Simulation summary

clean W(110), reaction Hf(NMe2)4 → C8H23HfN4* + H* (by C-H scission; Hf(NMe2)4 = tetrakis(dimethylamido)hafnium) at a full inhibitor layer of hexanethiol (bound by HexSH → C6H13S* + ½ H2; 6.1 per nm²), lateral cell area 1.48 nm², under 10 Pa of gas
functional: transition-state theory on optB88-vdW//r²SCAN+rVV10
remark: not checked against measurements; from a constrained structure, not a true saddle; the inhibitors move aside, over an unknown barrier; with estimated vibrations
Arrhenius activation energy of the reaction from the adsorbed state (250 °C): 11.05 eV
log10 of the rate constant of the reaction from the adsorbed state in s⁻¹ (250 °C): -98.0
log10 of the reaction probability per collision (250 °C): -112.6

a-Si₃N₄ with 4.3 NH₂/nm² and 4.3 NH/nm², reaction N-H* + MoO2Cl2 → N-MoO2Cl* + HCl at a full inhibitor layer of trichloro(propyl)silane (bound by Si(nPr)Cl3 + H* → SiC3H7Cl2* + HCl; 2.6 per nm²), less one molecule per cell,, lateral cell area 1.16 nm², under 10 Pa of gas
functional: transition-state theory on rev-vdW-DF2//r²SCAN+rVV10
remark: not checked against measurements; from a constrained structure, not a true saddle; its edge-sharing tetrahedra may be unusually reactive; one patch of a glass that a learned potential made; the slab has a lower form; with estimated vibrations
Arrhenius activation energy of the reaction from the adsorbed state (400 °C): 1.00 eV
log10 of the rate constant of the reaction from the adsorbed state in s⁻¹ (400 °C): 4.9
log10 of the reaction probability per collision (400 °C): -9.1